First-principles data

GaPSe3 in R-3 | HSE06+D3 | net magnetic moment μ 0.00 μB per atom
NaMo₂S₄ in #13 | r2SCAN | largest local moment 1.01 μ_B | μ_0M_s 0.00 T | modulus of the electron spin polarization P(E_F) 0.0 % | lowest energy among non-FM spin configurations, referenced to FM -12 meV per magnetic atom
BiMgO3 in R3 | the learned potential PET-MAD, at its own relaxed structure and not DFT's | MLIP-relaxed volume 12.59 Å³/atom | ML-potential formation energy at its own relaxed geometry -1.830 eV/atom | ML-potential energy above competing phases at the potential's own optimised structure 23 meV per atom
Ta₂GeC in #194 | r2SCAN | net transport spin polarization along the majority-spin direction 0.0 % | lowest Drude plasma frequency in any crystal direction 4.53 eV | maximum plasma frequency over all directions 5.15 eV | ρλ figure of merit 15.1 10⁻¹⁶ Ω m² | resistivity times electron mean free path along the axis where the product is smallest 13.0 10⁻¹⁶ Ω m² | highest ρλ among the transport axes 16.5 10⁻¹⁶ Ω m²
Al(N3)Cl2 in C2/m | r2SCAN, of the electrons alone, at long wavelengths | birefringence magnitude 0.363 | index of refraction (n) 1.756
Li₂PdCl₄ in #12 | HSE06 | calculated minimum direct energy gap 2.84 eV
CaPtSi₃ in #107 | r2SCAN | lowest optical phonon frequency 127 1/cm | ω_max(Γ) without LO-TO splitting 396 1/cm | ν(Ca) with the other atoms fixed 163 1/cm
Hf5O7F6 in Pmma | HSE06 | calculated bandgap energy 5.89 eV